First-principles data

At the r2SCANh level, Ca2YNbO6 (P21) shows a cell volume per atom of 13 Å^3/atom.